First-principles data

MS-B86bl gives Li4AlGa3Se8 [I-4m2] (remark: doubtful: it includes the strain energy of another functional's geometry) an energy of mixing from LiGaSe2 and LiAlSe2 in the P-4m2 structure of 0.433 meV/atom.

rSCAN gives Li2AlGaSe4 [P-42m] (remark: doubtful: it includes the strain energy of another functional's geometry) an energy of mixing from LiGaSe2 and LiAlSe2 in the P-4m2 structure of 0.699 meV/atom.